Simulation summary

Ti4MoCu3 in P4/mmm; PBEsol+DMFT; highest long-lived on-site d-electron moment in the paramagnetic (PM) phase 0.600 Bohr magnetons; max. instantaneous d moment 1.746 Bohr magnetons
BaMnCO3F2 in P63/m, Cl(O) defect, 1 in 18; PBEsol+DMFT; highest long-lived on-site d-electron moment in the paramagnetic (PM) phase 4.889 Bohr magnetons; max. instantaneous d moment 4.899 Bohr magnetons
A15 V3Au in Pm-3n, Lu substituting for Au, 25% Lu; PBEsol+DMFT; highest long-lived on-site d-electron moment in the paramagnetic (PM) phase 0.451 Bohr magnetons; max. instantaneous d moment 1.998 Bohr magnetons
V2MnRu3 in P4/mmm, (110)-oriented surface, 8.5 Å film; PBEsol+DMFT (remark: not the ground state); highest long-lived on-site d-electron moment in the paramagnetic (PM) phase 3.839 Bohr magnetons; max. instantaneous d moment 3.958 Bohr magnetons
TaRh in P2/m, (001) surface, 4.5 Å film; PBEsol+DMFT; highest long-lived on-site d-electron moment in the paramagnetic (PM) phase 0.049 Bohr magnetons; max. instantaneous d moment 1.260 Bohr magnetons; ratio of the quasiparticle effective mass to the band mass 1.037
Mn2FeAs in F-43m, (110)-oriented surface, 6.0 Å film; PBEsol+DMFT; highest long-lived on-site d-electron moment in the paramagnetic (PM) phase 3.161 Bohr magnetons; max. instantaneous d moment 3.403 Bohr magnetons
Fe13Si3 in Pm-3m; PBEsol+DMFT; highest long-lived on-site d-electron moment in the paramagnetic (PM) phase 2.207 Bohr magnetons; max. instantaneous d moment 2.528 Bohr magnetons
Mn3Fe3Sn2 in Pm; PBEsol+DMFT; highest long-lived on-site d-electron moment in the paramagnetic (PM) phase 2.445 Bohr magnetons; max. instantaneous d moment 2.922 Bohr magnetons